First-principles data

Zr4MoAu3 [P4/mmm] by r²SCAN => states at Fermi level with spin-orbit coupling 0.82 per eV per atom
triclinic Au2Ag5Pd3 [P-1, no. 2] by r²SCAN => states at Fermi level with spin-orbit coupling 0.29 per eV per atom
BaMgZnBi2 [P3m1] by r2SCAN+rVV10 => states at Fermi level with spin-orbit coupling 0.018 per eV per atom
Na2PtBr5 [Cmcm] by r2SCAN+rVV10 => states at Fermi level with spin-orbit coupling 0.07 per eV per atom
monoclinic Pt8Mn2Ta [C2/m, no. 12] by r²SCAN => states at Fermi level with spin-orbit coupling 0.67 per eV per atom, cohesive energy with spin-orbit coupling 5.57 eV/atom
orthorhombic Ga2IrZr [Cmcm, no. 63] by r²SCAN => states at Fermi level with spin-orbit coupling 0.38 per eV per atom
tetragonal InAuHf [I4/mmm, no. 139] by r²SCAN => states at Fermi level with spin-orbit coupling 0.24 per eV per atom
tetragonal Al5CoTa [P4/mmm, no. 123] by r²SCAN => states at Fermi level with spin-orbit coupling 0.44 per eV per atom, cohesive energy with spin-orbit coupling 4.60 eV/atom
orthorhombic In4IrMg [Pmma, no. 51] by r²SCAN => states at Fermi level with spin-orbit coupling 0.30 per eV per atom
rhombohedral Pt6Pd3CaSr2 [R-3m, no. 166] by r²SCAN => states at Fermi level with spin-orbit coupling 0.65 per eV per atom
tetragonal SnCo5Sc2B2 [P4/mbm, no. 127] by r²SCAN => states at Fermi level with spin-orbit coupling 0.27 per eV per atom
tetragonal GaAu5Sr [I-4m2, no. 119] by r²SCAN => states at Fermi level with spin-orbit coupling 0.30 per eV per atom
tetragonal GaIrMg4 [I4/mcm, no. 140] by r²SCAN => states at Fermi level with spin-orbit coupling 0.39 per eV per atom
hexagonal Zn3PtIr2Zr3 [P-62m, no. 189] by r²SCAN => states at Fermi level with spin-orbit coupling 0.64 per eV per atom, cohesive energy with spin-orbit coupling 5.14 eV/atom
orthorhombic Pt2PdAgO6 [Cmmm, no. 65] by r²SCAN => states at Fermi level with spin-orbit coupling 0.26 per eV per atom
Ta4MoIr5 [P4/mmm] by r²SCAN => states at Fermi level with spin-orbit coupling 0.71 per eV per atom
TiWMnFe [F-43m] by r²SCAN => states at Fermi level with spin-orbit coupling 0.60 per eV per atom, cohesive energy with spin-orbit coupling 5.02 eV/atom
FeRh4IrPt2 [P2/m] by r²SCAN => states at Fermi level with spin-orbit coupling 0.98 per eV per atom, cohesive energy with spin-orbit coupling 5.37 eV/atom
half-Heusler AuMnSb by r²SCAN => states at Fermi level with spin-orbit coupling 0.06 per eV per atom
monoclinic Sn4Ag3 [C2/m, no. 12] by r²SCAN => states at Fermi level with spin-orbit coupling 0.40 per eV per atom
monoclinic CuBa2Sb2 [C2/m, no. 12] by r2SCAN+rVV10 => states at Fermi level with spin-orbit coupling 0.06 per eV per atom
tetragonal Cd3AuMg2Sc2 [P-4m2, no. 115] by r²SCAN => states at Fermi level with spin-orbit coupling 0.34 per eV per atom
monoclinic Cu2Pt4La3 [C2/m, no. 12] by r²SCAN => states at Fermi level with spin-orbit coupling 0.47 per eV per atom, cohesive energy with spin-orbit coupling 5.33 eV/atom
Cr2Te2BrCl [Pmm2] by r2SCAN+rVV10 => states at Fermi level with spin-orbit coupling 0.20 per eV per atom